orthorhombic Sn4Pd2CaSr in Amm2 | DFT-r2SCAN | bulk modulus: 59 GPa
triclinic C22H32MnN12O10 in P-1 | r²SCAN+rVV10 | energy above hull: 181 meV/atom | cohesive energy: 4.71 eV/atom | density: 1.69 g/cm³
orthorhombic Ti2CaO5 in Pbam | DFT-r2SCAN | field gradient Vzz (Ca): -1.58 ×10²¹ V/m² | field gradient's asymmetry (Ca): 0.46 | quadrupole coupling size (Ca): 1.56 MHz | highest NQR line (Ca): 0.327 MHz
monoclinic InPdTi2 in P2_1/m | DFT-r2SCAN | magnetic moment: 0.00 μB per atom
tetragonal Ga2Ru2SrC in P4/mmm | DFT-r2SCAN | width of hyperbolic range: 0.00 eV | mean interband ε2 from 800 to 2500 nm: 28
tetragonal Al3Pt4ScCa2 in P-4m2 | DFT-r2SCAN | absorption of a small sphere in water (400 to 700 nm): 26 μm²/μm³ | absorption of a small sphere in water (700 to 1350 nm): 5.6 μm²/μm³
monoclinic Ti3S4 in C2/m | DFT-r2SCAN | formation energy: -1.63 eV per atom
U2IrC2 in I4/mmm | DFT-r2SCAN | unscreened plasma energy of free electrons: 2.88 eV | least unscreened plasma energy over polarisations: 1.69 eV | lowest plasmon: 16.71 eV | sunlight absorbed by an opaque piece: 44 % | daylight through a 10 nm film: 23 % | width of hyperbolic range: 0.00 eV